Simulation summary

crystal & space group & functional & remark & result \\
\hline
LiNiO2 & C2/m & r2SCAN & the magnetic order is undecided & largest local moment 0.82 μ_B; saturation magnetization 0.00 T; energy advantage of parallel spin alignment over the best alternative arrangement -1 meV per magnetic atom \\
Rb2Nb2F11 & I4/mmm & r2SCAN & the magnetic order is undecided & largest local moment 0.22 μ_B; saturation magnetization 0.04 T; energy advantage of parallel spin alignment over the best alternative arrangement 1 meV per magnetic atom \\
TiVNiZn & F-43m & r2SCAN & - & largest local moment 2.13 μ_B; saturation magnetization 0.65 T; absolute DOS spin polarization at E_F 100 %; energy advantage of parallel spin alignment over the best alternative arrangement 94 meV per magnetic atom \\
CrRuF7 & P21 & r2SCAN+U & - & largest local moment 2.21 μ_B; saturation magnetization 0.00 T; energy advantage of parallel spin alignment over the best alternative arrangement -25 meV per magnetic atom \\
GdIr4Sn & F-43m & r2SCAN & - & largest local moment 7.05 μ_B; saturation magnetization 0.69 T; absolute DOS spin polarization at E_F 55 %; energy advantage of parallel spin alignment over the best alternative arrangement 15 meV per magnetic atom \\
Rb2AgCuF6 & P4/mmm & r2SCAN & - & largest local moment 0.94 μ_B; saturation magnetization 0.08 T; absolute DOS spin polarization at E_F 0.0 %; energy advantage of parallel spin alignment over the best alternative arrangement 8 meV per magnetic atom \\
MnCrO5 & C2/c & r2SCAN+U & - & largest local moment 2.66 μ_B; saturation magnetization 0.40 T; absolute DOS spin polarization at E_F 100 %; energy advantage of parallel spin alignment over the best alternative arrangement 16.4 meV per magnetic atom \\
Fe9Co7 & Pm-3m & r2SCAN & - & largest local moment 3.04 μ_B; saturation magnetization 2.46 T; absolute DOS spin polarization at E_F 27 %; energy advantage of parallel spin alignment over the best alternative arrangement 116 meV per magnetic atom \\